Calculated properties

At the PBEsol on HSE06 geometries level, a substitutional silicon impurity at the zirconium site paired with a substitutional calcium impurity at the zirconium site (Si_Zr–Ca_Zr) in m-ZrO2 (charge -1, spin 1/2, about C1 symmetry, nucleus: Zr with 7 O at 2.03 to 2.24 Å, 2.22 Å from the atom with the most spin) (remark: this charge is never the stable one) shows an e²qQ/h (⁹¹Zr) of 27.9 MHz and a N↑ − N↓ in the atom's Voronoi cell of -0.006 electrons.